Computed values

According to HSEsol, CsSr3GeCl3 [Pm-3m] has a calculated smallest valence-to-conduction band separation at the same k-point of 0.53 eV, a mass density of 3.72 g/cc and an energy relative to competing phases of 71 meV/atom.
According to HSE, Rb₂AgInI₆ [P2₁/c, No. 14] has a calculated smallest valence-to-conduction band separation at the same k-point of 1.36 eV.